DFT results

| crystal | symmetry | measured | theory | remark | formation energy [eV per atom] |
|---|---|---|---|---|---|
| CBrN | R3m | CBrN (Pmmn): formation enthalpy 33.58 kcal/mol, or 0.4854 eV/atom (298 K) | RPA@r2SCAN | - | 0.4 |
| Cd4Te2SSe | Cm, No. 8 | - | PET-MAD-S 1.6 (machine-learned potential) | - | -0.7 |
| V3Ta5 | P4/mmm, No. 123 | - | RPA@r2SCAN | - | 0.0 |
| Sr3FeNb2O9 | P-3m1, No. 164 | - | r2SCAN meta-GGA | - | -3.0 |
| Fe2Pt2PdMn2Ni | C2/m | - | r2SCAN+rVV10 | - | -0.3 |
| NbMoF6 | P4/mmm, No. 123 | - | MS-B86bl | doubtful: it includes the strain energy of another functional's geometry | -2.3 |
| Li3ReH6 | Fm-3m, No. 225 | - | DFT (PBEsol) | - | -0.1 |
| 3R-GaCuO2 | - | - | MACE-MPA-0 (machine-learned potential) | - | -1.5 |
| LiSe8 | Cm, No. 8 | - | r2SCAN meta-GGA | - | -0.1 |
| Ta2CoAg | Pmm2, No. 25 | - | DFT (PBEsol) | - | 0.2 |
| Rb2NaTa3S9 | P-3m1, No. 164 | - | vdW-DF-C09 | doubtful: it includes the strain energy of another functional's geometry | -1.3 |
| Pb7SnTe8 | Fm-3m | - | SOGGA | - | -0.3 |
| BaAg2SnSe4 | I-42m, No. 121 | - | r2SCAN meta-GGA | - | -0.9 |
| NaLiZrF6 | P312, No. 149 | - | DFT-LDA | - | -3.8 |
| Cu4MnTe4 | I-42m, No. 121 | - | r2SCAN meta-GGA | - | -0.2 |
| BiN2F5 | Immm | - | r2SCAN+D3(BJ) | - | -1.4 |
| BaMgPH | P4/nmm, No. 129 | - | HSE06 hybrid DFT | - | -0.9 |
| ScCo5 | P6/mmm | - | AM05 | doubtful: it includes the strain energy of another functional's geometry | -0.1 |
| Y6AsP4Bi | C2/m, No. 12 | - | MACE-MPA-0 (machine-learned potential) | - | -1.5 |
| CdHg2Zn2Se5 | R3m | - | DFT-LDA | doubtful: it includes the strain energy of another functional's geometry | -0.4 |
| Pb4ZnTe5 | C2/m, No. 12 | - | HSE06 hybrid DFT | - | -0.4 |
| GeC | P-4m2, No. 115 | - | optB86b-vdW | doubtful: it includes the strain energy of another functional's geometry | 1.0 |
| Li3MgW2Pd18 | I4mm | - | HSE06 hybrid DFT | doubtful: it includes the strain energy of another functional's geometry | -0.3 |
| CdAlF5 | Immm, No. 71 | - | DFT (PBEsol) | - | -2.9 |
| Zr6C3N2 | C2/m, No. 12 | - | DFT (PBEsol) | - | -1.3 |
| Ni2Si3 | P-4c2, No. 116 | - | MACE-MPA-0 (machine-learned potential) | - | -0.2 |
| TiRh | Pmma, No. 51 | TiRh (phase not stated): formation enthalpy -143 kJ/mol (calorimetry at 1400 K, high-temperature mixing calorimetry) | optB88-vdW | doubtful: it includes the strain energy of another functional's geometry | -0.8 |
| LuSbO4 | I41/a, No. 88 | - | BEEF-vdW | - | -2.4 |
| InGaAl2N4 | C2/m, No. 12 | - | SevenNet-0 (machine-learned potential) | - | -0.5 |
| AgRuNi2C | P4/mmm, No. 123 | - | DFT (PBEsol) | - | 0.2 |
| PtPdSi | P4/nmm | - | LAK | doubtful: it includes the strain energy of another functional's geometry | -0.6 |
| W2MoCrN4 | P-62m, No. 189 | - | r2SCAN meta-GGA | doubtful | -0.4 |